Calculated properties

Calculations on ordered Hf$_{0.5}$Ti$_{0.5}$S$_{2}$ (P$\bar{3}$m1, No. 164) (under uniaxial strain of +2.4% in the [0001] direction) with PBE+D3(BJ) (remark: doubtful: the gap is so narrow that the bands may be inverted) yield a hole mass (harmonic mean over directions) of 0.281 m_e. Calculations on intermetallic LaCu$_{4}$Ni (Cmmm, No. 65) ((001) biaxial strain, ε = -1%) with PBEsol yield a lattice constant a of 5.020 Å, a lattice constant b of 8.726 Å, a lattice constant c of 4.028 Å, a density of 8.504 g/cm³, a mean distance to the nearest neighbour of 2.546 Å and a shortest distance from Cu to its first shell of neighbours of 2.469 Å.